First-principles data

crystal  system  method  remark  ²H quadrupolar coupling constant (C_Q) [MHz]  η (EFG)
amorphous Ga-Zn oxide (Ga:Zn = 5:1)  H atom (neighbours Ga at 1.63 Å (which has 4 O), Ga at 1.65 Å (4 O); nearest O at 2.38 and 2.38 Å) at interstitial H (charge -1; as H on metal; nearest metals Ga at 1.6 Å, Ga at 1.6 Å, Ga at 2.9 Å, Ga at 3.0 Å and Ga at 3.3 Å)  HSE06 on r2SCAN geometries  such values missed their lab check, which had only other elements; a learned potential made the glass; usually not the lowest form at this charge  0.128  0.02
amorphous In-Ga-Zn-O (In:Ga:Zn = 2:3:1)  H atom (neighbours Ga at 1.70 Å (which has 4 O), Zn at 1.77 Å (3 O); nearest O at 2.57 and 2.57 Å) at interstitial H (charge -1; as H on metal; nearest metals Ga at 1.7 Å, Zn at 1.8 Å, Ga at 2.7 Å, Ga at 3.1 Å and In at 3.2 Å)  LAK on r2SCAN geometries  such values missed their lab check, which had only other elements; a learned potential made the glass; usually not the lowest form at this charge  0.067  0.14
amorphous Ga2O3  H atom (neighbours Ga at 1.58 Å (which has 3 O); nearest O at 2.55 and 2.56 Å) at an O vacancy holding one H (charge +1; as H on metal; the missing O was bonded to 3 Ga; nearest metals Ga at 1.9 Å, Ga at 2.2 Å, Ga at 2.6 Å, Ga at 2.7 Å and Ga at 2.9 Å)  DFT (r2SCAN)  such values missed their lab check, which had only other elements; a learned potential made the glass  0.070  0.02
amorphous ternary oxide containing indium and gallium in a mole ratio of 2 to 1  H atom (neighbours Ga at 1.75 Å (which has 4 O), Ga at 1.77 Å (4 O); nearest O at 2.56 and 2.69 Å) at an O vacancy holding two H (charge +2; as one H on metal and a hydroxyl; the missing O was bonded to 1 In and 2 Ga; nearest metals Ga at 1.8 Å, Ga at 2.0 Å, In at 2.6 Å, In at 3.3 Å and In at 3.3 Å)  HSE06 on r2SCAN geometries  such values missed their lab check, which had only other elements; a learned potential made the glass; includes a lasting rearrangement of the glass  0.076  0.08
amorphous ternary oxide containing indium and gallium in a mole ratio of 1 to 1  H atom (of a hydroxyl; nearest O at 0.975 and 1.79 Å; its O has Ga at 1.95 Å (which has 5 O), In at 2.16 Å (5 O)) at interstitial H (charge +1; as a hydroxyl; nearest metals Ga at 2.4 Å, Ga at 2.4 Å, In at 2.8 Å, In at 2.9 Å and Ga at 3.0 Å)  HSE06 on r2SCAN geometries  such values missed their lab check, which had only other elements; a learned potential made the glass; includes a lasting rearrangement of the glass  0.264  0.03
amorphous In-Ga-Zn-O (In:Ga:Zn = 2:1:3)  H atom (of a hydroxyl; nearest O at 0.996 and 1.63 Å; its O has Ga at 1.87 Å (which has 4 O), In at 2.17 Å (5 O)) at an O vacancy holding two H (charge +2; as one H on metal and a hydroxyl; the missing O was bonded to 1 Ga and 3 Zn; nearest metals Zn at 1.9 Å, Zn at 2.0 Å, Zn at 2.3 Å, Ga at 3.1 Å and Zn at 3.4 Å)  LAK on r2SCAN geometries  such values missed their lab check, which had only other elements; a learned potential made the glass  0.198  0.08
amorphous Ga-Zn oxide (Ga:Zn = 2:1)  H atom (of a hydroxyl; nearest O at 1.005 and 1.60 Å; its O has Ga at 1.86 Å (which has 3 O), Zn at 2.05 Å (4 O)) at an O vacancy holding two H (charge +2; as one H on metal and a hydroxyl; the missing O was bonded to 2 Ga and 2 Zn; nearest metals Ga at 1.7 Å, Ga at 2.3 Å, Zn at 2.4 Å, Zn at 2.5 Å and Ga at 3.5 Å)  DFT (r2SCAN)  such values missed their lab check, which had only other elements; a learned potential made the glass  0.179  0.12